{"formula": "Ca5LaIn6", "sg": "Cmmm", "xc": "r²SCAN", "unscreened Drude plasma energy [eV]": 4.56, "lowest principal unscreened plasma frequency [eV]": 4.24, "energy of the lowest-lying plasmon [eV]": 10.63, "plasmonic FOM (−Re ε/Im ε) at 633 nm": 0.46, "solar absorptance α_s (opaque) [%]": 36, "visible light transmission (VLT) through a 10 nm film [%]": 27}
{"formula": "Sc2MgPd2", "sg": "P4/mbm", "xc": "r²SCAN", "unscreened Drude plasma energy [eV]": 3.93, "lowest principal unscreened plasma frequency [eV]": 2.63, "energy of the lowest-lying plasmon [eV]": 11.66, "plasmonic FOM (−Re ε/Im ε) at 633 nm": 0.51, "solar absorptance α_s (opaque) [%]": 37, "visible light transmission (VLT) through a 10 nm film [%]": 36}
{"formula": "Mo2Ru5AlB2", "sg": "P4/mbm, tetragonal", "xc": "r²SCAN", "unscreened Drude plasma energy [eV]": 3.19, "lowest principal unscreened plasma frequency [eV]": 1.51, "solar absorptance α_s (opaque) [%]": 41, "visible light transmission (VLT) through a 10 nm film [%]": 14, "width of the hyperbolic frequency range [eV]": 0.00, "mean interband ε″ (800–2500 nm)": 33}
{"formula": "BaAgBi2", "sg": "P4/nmm, tetragonal", "xc": "r²SCAN+rVV10", "unscreened Drude plasma energy [eV]": 4.18, "lowest principal unscreened plasma frequency [eV]": 1.87, "energy of the lowest-lying plasmon [eV]": 2.13, "width of the transparency window above the plasmon [eV]": 0.00, "solar absorptance α_s (opaque) [%]": 44, "visible light transmission (VLT) through a 10 nm film [%]": 68}
{"formula": "BaAl3Ge2", "sg": "C2/m, monoclinic", "xc": "r²SCAN", "unscreened Drude plasma energy [eV]": 2.17, "lowest principal unscreened plasma frequency [eV]": 1.34, "energy of the lowest-lying plasmon [eV]": 12.58, "solar absorptance α_s (opaque) [%]": 48, "visible light transmission (VLT) through a 10 nm film [%]": 17, "width of the hyperbolic frequency range [eV]": 0.00}
{"formula": "Y2Pd3", "sg": "Immm", "xc": "r²SCAN", "unscreened Drude plasma energy [eV]": 4.33, "lowest principal unscreened plasma frequency [eV]": 4.15, "energy of the lowest-lying plasmon [eV]": 10.42, "plasmonic FOM (−Re ε/Im ε) at 633 nm": 0.02, "solar absorptance α_s (opaque) [%]": 46, "visible light transmission (VLT) through a 10 nm film [%]": 34}
{"formula": "Sc2MgRh4Ga", "sg": "P4/mmm", "xc": "r²SCAN", "unscreened Drude plasma energy [eV]": 4.42, "energy of the lowest-lying plasmon [eV]": 12.96, "plasmonic FOM (−Re ε/Im ε) at 633 nm": 0.41, "solar absorptance α_s (opaque) [%]": 42, "visible light transmission (VLT) through a 10 nm film [%]": 36, "width of the hyperbolic frequency range [eV]": 0.00}
{"formula": "NiRu5Ga6", "sg": "Immm, orthorhombic", "xc": "r²SCAN", "unscreened Drude plasma energy [eV]": 5.03, "lowest principal unscreened plasma frequency [eV]": 4.59, "energy of the lowest-lying plasmon [eV]": 20.04, "solar absorptance α_s (opaque) [%]": 43, "visible light transmission (VLT) through a 10 nm film [%]": 32, "width of the hyperbolic frequency range [eV]": 0.00}
{"formula": "CaPd5Sb3", "sg": "Cmcm, orthorhombic", "xc": "r²SCAN", "unscreened Drude plasma energy [eV]": 2.76, "lowest principal unscreened plasma frequency [eV]": 2.18, "energy of the lowest-lying plasmon [eV]": 14.06, "plasmonic FOM (−Re ε/Im ε) at 633 nm": 0.41, "solar absorptance α_s (opaque) [%]": 41, "visible light transmission (VLT) through a 10 nm film [%]": 33}
{"formula": "PtCu3Au4", "sg": "C2/m, monoclinic", "xc": "r²SCAN", "unscreened Drude plasma energy [eV]": 6.52, "lowest principal unscreened plasma frequency [eV]": 5.93, "plasmonic FOM (−Re ε/Im ε) at 633 nm": 0.67, "solar absorptance α_s (opaque) [%]": 29, "visible light transmission (VLT) through a 10 nm film [%]": 29, "width of the hyperbolic frequency range [eV]": 0.00}
{"formula": "ScZr2Sn", "sg": "P4/mmm", "xc": "r²SCAN", "unscreened Drude plasma energy [eV]": 3.41, "lowest principal unscreened plasma frequency [eV]": 3.31, "energy of the lowest-lying plasmon [eV]": 15.50, "plasmonic FOM (−Re ε/Im ε) at 633 nm": 0.25, "solar absorptance α_s (opaque) [%]": 39, "visible light transmission (VLT) through a 10 nm film [%]": 30}
{"formula": "CuNi2O4", "sg": "Fd-3m", "xc": "r²SCAN+U", "unscreened Drude plasma energy [eV]": 2.30, "plasmonic FOM (−Re ε/Im ε) at 633 nm": 0.45, "solar absorptance α_s (opaque) [%]": 52, "visible light transmission (VLT) through a 10 nm film [%]": 69, "mean interband ε″ (800–2500 nm)": 16}